{"formula": "LaY3O4Br2I2", "sg": "I4mm, no. 107", "xc": "r2SCAN+D3(BJ)-ATM", "formation energy [eV per atom]": -3.27}